Computed values

GW (G0W0 from PBE) predicts that ordered Hf0.5Zr0.5O2 (space group Pc) has a calculated minimum direct band gap of 5.767 eV.